First-principles data

## BiHfO6Sn [P4_2nm]
HSE06 results
calculated E_gap: 0.00 eV

## C16H22N2O5 [P1]
HSE06 results
calculated E_gap: 4.15 eV

## Cl9InK3V2 [P-3m1]
HSE06 results
calculated E_gap: 0.31 eV

## C7H6CuN5 [P2_1]
HSE06 results
calculated E_gap: 3.19 eV

## Cu5FePt6 [Immm]
r²SCAN results
calculated E_gap: 0.00 eV

## Rb4Sm3NpS8 [R-3m]
HSE06 results
remark: 4f levels left out
calculated E_gap: 1.83 eV

## barium hydroxystannate [P2_1/c]
r²SCAN results
calculated E_gap: 4.51 eV

## Cl2I4TeTl2 [C2/m]
HSE06 results
calculated E_gap: 2.05 eV

## Cl8Li2OsRb [P-1]
HSE06 results
calculated E_gap: 1.65 eV

## LiSbSe4Tl2 [I-4]
HSE06 results
calculated E_gap: 1.84 eV

## Eu2Mg3H10 [C2/m]
HSE06 results
calculated E_gap: 2.18 eV

## Ni3Ge2 [Pmma]
r²SCAN results
calculated E_gap: 0.00 eV

## NbBO4 [I-4]
HSE06 results
calculated E_gap: 6.07 eV

## IMnO2 [R-3m]
r2SCAN+U results
calculated E_gap: 0.00 eV

## ErIn3Sc2Se6 [C2/m]
r2SCAN+rVV10 results
remark: 4f levels left out
calculated E_gap: 0.44 eV

## NiS5Y7 [Cmcm]
HSE06 results
calculated E_gap: 0.00 eV

## BiCl8Co2Tl [R-3]
HSE06 results
calculated E_gap: 3.96 eV

## MgCd2ZnTe4 [I-4]
GW (G0W0 from r2SCAN) results
calculated E_gap: 2.51 eV

## As2Ba2MnO8 [P-1]
HSE06 results
calculated E_gap: 3.78 eV

## Na8Ti5O14 [P-1]
r²SCAN results
calculated E_gap: 4.09 eV

## AlPt6Ti5 [Cmmm]
r²SCAN results
calculated E_gap: 0.00 eV

## GaMgO4V [Imma]
HSE06 results
calculated E_gap: 3.03 eV

## Cl2ILu [C2/m]
HSE06 results
calculated E_gap: 4.64 eV

## ClKPaTe2 [P2_1/m]
HSE06 results
calculated E_gap: 2.25 eV

## MnTiVSe2S2 [Cm]
HSE06 results
calculated E_gap: 0.96 eV

## Sr8La3Ru3O21 [P1]
HSE06 results
calculated E_gap: 0.88 eV

## Ca2CoO6Sb [P2_1/c]
r2SCAN+U results
calculated E_gap: 1.67 eV

## Cs2Cu2O19Si8 [P2_1/m]
r²SCAN results
calculated E_gap: 2.20 eV

## GdHPo [P-6m2]
r²SCAN results
calculated E_gap: 1.84 eV

## C5H3BrO2 [P2_1/c]
HSE06 results
calculated E_gap: 3.42 eV

## NaNb3O8 [Pmmn]
HSE06 results
calculated E_gap: 4.14 eV

## Ni2P2Sc [P4/nmm]
r²SCAN results
calculated E_gap: 0.00 eV